compound	space group	functional	E_form [eV atom⁻¹]
hexagonal YCuAl	P-62m, no. 189	SevenNet-l3i5 (machine-learned potential)	-0.48